gallium(III) arsenide, Cu replacing Ga, N_defect = 1e20 cm^-3, charge state -2, free-carrier scattering omitted / PBEsol (partly with r2SCAN force constants) + T-matrix and Boltzmann transport (remark: the same calculation in r2SCAN missed its lab check on dopants that give free carriers; the change in the bonds probably reaches beyond the atoms calculated) / lattice thermal conductivity at room temperature with defect scattering from the mass difference only 35.8 W m⁻¹ K⁻¹
silicon, interstitial As, N_defect = 1e20 cm^-3, charge state +1, free-carrier scattering omitted / PBEsol (partly with r2SCAN force constants) + T-matrix and Boltzmann transport (remark: the same calculation in r2SCAN missed its lab check on dopants that give free carriers; from a small supercell, whose images affect the defect strongly) / lattice thermal conductivity κL at room temperature with the defect modeled as a massless force-constant perturbation 66.9 W m⁻¹ K⁻¹
alpha-Al2O3 (R-3c), H on O's site, charge +1, no free-carrier scattering, 1e20 defects/cm³ / HSE06 (partly with r2SCAN force constants) + T-matrix and Boltzmann transport (remark: the same calculation in r2SCAN missed its lab check on dopants that give free carriers; the defect's scattering is probably a little low) / in-plane (⊥ c) lattice thermal conductivity at room temperature 33.6 W m⁻¹ K⁻¹ / lattice contribution to the thermal conductivity in the c direction at room temperature 35.3 W m⁻¹ K⁻¹
germanium, substitutional Br impurity, charge state +1, free-carrier scattering neglected / PBEsol (partly with r2SCAN force constants) + T-matrix and Boltzmann transport (remark: the same calculation in r2SCAN missed its lab check on dopants that give free carriers; rough, as its electronic state depends on the k-points; the host's gap nearly or wholly closes in this functional) / lattice thermal conductivity κL (300 K, 1e17 defects/cm³) 49.8 W m⁻¹ K⁻¹ / phonon thermal conductivity at room temperature and a defect density of 1 × 10¹⁸ cm⁻³ 48.7 W m⁻¹ K⁻¹ / κL at room temperature with 1 × 10¹⁹ defects/cm³ 42.0 W m⁻¹ K⁻¹ / phonon thermal conductivity at room temperature and a defect density of 1 × 10²⁰ cm⁻³ 24.8 W m⁻¹ K⁻¹ / κph (T = 300 K, n_def = 1 × 10²¹ cm⁻³) 9.18 W m⁻¹ K⁻¹
gallium(III) phosphide, interstitial O, N_defect = 1e20 cm^-3, charge state -2, free-carrier scattering omitted / r2SCAN + T-matrix and Boltzmann transport (remark: this method missed its lab check on dopants that give free carriers; the defect's scattering is probably a little low) / lattice contribution to thermal conductivity at room temperature including boundary scattering with Lb = 20 nm 5.62 W m⁻¹ K⁻¹ / lattice contribution to thermal conductivity at room temperature including boundary scattering with Lb = 100 nm 11.3 W m⁻¹ K⁻¹ / lattice contribution to thermal conductivity at room temperature including boundary scattering with Lb = 1000 nm 21.9 W m⁻¹ K⁻¹
diamond (carbon), substitutional Ce impurity, N_defect = 1e20 cm^-3, charge state +2, free-carrier scattering omitted / r2SCAN + T-matrix and Boltzmann transport (remark: this method missed its lab check on dopants that give free carriers) / lattice contribution to thermal conductivity at room temperature including boundary scattering with Lb = 20 nm 57.2 W m⁻¹ K⁻¹ / lattice contribution to thermal conductivity at room temperature including boundary scattering with Lb = 100 nm 138 W m⁻¹ K⁻¹ / lattice contribution to thermal conductivity at room temperature including boundary scattering with Lb = 1000 nm 228 W m⁻¹ K⁻¹
ZnInGaO4 (R3m), Mg on Zn's site, ordered model, neutral, 1e20 defects/cm³, averaged over directions / HSE06 (partly with r2SCAN force constants) + T-matrix and Boltzmann transport (remark: the same calculation in r2SCAN missed its lab check; the real, disordered material conducts heat much less well) / lattice thermal conductivity at room temperature with defect scattering from the mass difference only 24.2 W m⁻¹ K⁻¹ / lattice thermal conductivity κL at room temperature including only the force-constant perturbation of the defect 25.1 W m⁻¹ K⁻¹
monoclinic HfO2 (P21/c), vacancy on O's site, threefold O site, neutral, averaged over directions / r2SCAN + T-matrix and Boltzmann transport (remark: this method missed its lab check; the host's anharmonic force constants fit less well than usual; a lower structure may have been missed; this charge state may not be the stable one) / lattice thermal conductivity κL (300 K, 1e17 defects/cm³) 13.0 W m⁻¹ K⁻¹ / phonon thermal conductivity at room temperature and a defect density of 1 × 10¹⁸ cm⁻³ 13.0 W m⁻¹ K⁻¹ / κL at room temperature with 1 × 10¹⁹ defects/cm³ 12.8 W m⁻¹ K⁻¹ / phonon thermal conductivity at room temperature and a defect density of 1 × 10²⁰ cm⁻³ 11.5 W m⁻¹ K⁻¹ / κph (T = 300 K, n_def = 1 × 10²¹ cm⁻³) 7.32 W m⁻¹ K⁻¹
wurtzite beryllia (#186), Mg replacing Be, -2 charge state, excluding phonon scattering by free carriers, isotropic average / r2SCAN + T-matrix and Boltzmann transport (remark: this method missed its lab check on dopants that give free carriers; the defect's scattering is probably a little low) / lattice thermal conductivity κL (300 K, 1e17 defects/cm³) 352 W m⁻¹ K⁻¹ / phonon thermal conductivity at room temperature and a defect density of 1 × 10¹⁸ cm⁻³ 338 W m⁻¹ K⁻¹ / κL at room temperature with 1 × 10¹⁹ defects/cm³ 253 W m⁻¹ K⁻¹ / phonon thermal conductivity at room temperature and a defect density of 1 × 10²⁰ cm⁻³ 86.8 W m⁻¹ K⁻¹ / κph (T = 300 K, n_def = 1 × 10²¹ cm⁻³) 18.5 W m⁻¹ K⁻¹
zinc-blende BP (F-43m), Ti on B's site, charge +1, Ti relaxed off the site, no free-carrier scattering, 1e20 defects/cm³ / PBEsol (partly with r2SCAN force constants) + T-matrix and Boltzmann transport (remark: the same calculation in r2SCAN missed its lab check on dopants that give free carriers; from a small supercell, whose images affect the defect strongly) / lattice contribution to thermal conductivity at room temperature including boundary scattering with Lb = 20 nm 23.5 W m⁻¹ K⁻¹ / lattice contribution to thermal conductivity at room temperature including boundary scattering with Lb = 100 nm 46.7 W m⁻¹ K⁻¹ / lattice contribution to thermal conductivity at room temperature including boundary scattering with Lb = 1000 nm 77.5 W m⁻¹ K⁻¹
aluminum nitride, Sb replacing Al, +2 charge state, 1 × 10²⁰ defects per cm³, excluding scattering by free carriers, isotropic average / PBEsol (partly with r2SCAN force constants) + T-matrix and Boltzmann transport (remark: the same calculation in r2SCAN missed its lab check on dopants that give free carriers; the defect's scattering is probably a little low) / lattice thermal conductivity κL at room temperature including only the force-constant perturbation of the defect 234 W m⁻¹ K⁻¹
zinc-blende aluminium phosphide (#216), O replacing P, +1 charge state, O displaced from the lattice site on relaxation, without phonon–carrier scattering / HSE06 (partly with r2SCAN force constants) + T-matrix and Boltzmann transport (remark: the same calculation in r2SCAN missed its lab check on dopants that give free carriers; the defect's scattering is probably a little low) / lattice thermal conductivity κL (300 K, 1e17 defects/cm³) 105 W m⁻¹ K⁻¹ / phonon thermal conductivity at room temperature and a defect density of 1 × 10¹⁸ cm⁻³ 103 W m⁻¹ K⁻¹ / κL at room temperature with 1 × 10¹⁹ defects/cm³ 90.8 W m⁻¹ K⁻¹ / phonon thermal conductivity at room temperature and a defect density of 1 × 10²⁰ cm⁻³ 50.2 W m⁻¹ K⁻¹ / κph (T = 300 K, n_def = 1 × 10²¹ cm⁻³) 18.7 W m⁻¹ K⁻¹
3C-silicon carbide, Ca replacing Si, q = -1, S = 1/2, n_def = 1 × 10²⁰ cm⁻³, no scattering by free electrons or holes / HSE06 (partly with r2SCAN force constants) + T-matrix and Boltzmann transport (remark: the same calculation in r2SCAN missed its lab check on dopants that give free carriers; the defect's scattering is probably a little low; leaves out scattering by the defect's spin or reorientation; may not be converged in the phonon mesh; from a small supercell, whose images affect the defect strongly) / lattice contribution to thermal conductivity at room temperature including boundary scattering with Lb = 20 nm 30.2 W m⁻¹ K⁻¹ / lattice contribution to thermal conductivity at room temperature including boundary scattering with Lb = 100 nm 64.8 W m⁻¹ K⁻¹ / lattice contribution to thermal conductivity at room temperature including boundary scattering with Lb = 1000 nm 105 W m⁻¹ K⁻¹
magnesia, Cr replacing Mg, defect density 1e20 cm-3, +1 charge state, 3 unpaired spins, electron-phonon scattering not included / PBEsol (partly with r2SCAN force constants) + T-matrix and Boltzmann transport (remark: the same calculation in r2SCAN missed its lab check on dopants that give free carriers; leaves out scattering by the defect's spin or reorientation) / lattice thermal conductivity at room temperature with defect scattering from the mass difference only 47.8 W m⁻¹ K⁻¹
beta-Si3N4 (P63/m), As on N's site, 6h N site, charge +2, As relaxed off the site, like an interstitial beside a vacancy, no free-carrier scattering, 1e20 defects/cm³, averaged over directions / HSE06 (partly with r2SCAN force constants) + T-matrix and Boltzmann transport (remark: the same calculation in r2SCAN missed its lab check on dopants that give free carriers; this method makes the pure crystal's conductivity far too high) / lattice thermal conductivity at room temperature with defect scattering from the mass difference only 99.7 W m⁻¹ K⁻¹
zinc-blende Ge0.5Si0.5 (#216), W replacing Si, chemically ordered model, uncharged defect, 2 unpaired e⁻ / HSE06 (partly with r2SCAN force constants) + T-matrix and Boltzmann transport (remark: the same calculation in r2SCAN missed its lab check; leaves out scattering by the defect's spin or reorientation; from a small supercell, whose images affect the defect strongly; the real, disordered material conducts heat much less well) / lattice thermal conductivity κL (300 K, 1e17 defects/cm³) 130 W m⁻¹ K⁻¹ / phonon thermal conductivity at room temperature and a defect density of 1 × 10¹⁸ cm⁻³ 117 W m⁻¹ K⁻¹ / κL at room temperature with 1 × 10¹⁹ defects/cm³ 81.6 W m⁻¹ K⁻¹ / phonon thermal conductivity at room temperature and a defect density of 1 × 10²⁰ cm⁻³ 37.2 W m⁻¹ K⁻¹ / κph (T = 300 K, n_def = 1 × 10²¹ cm⁻³) 12.7 W m⁻¹ K⁻¹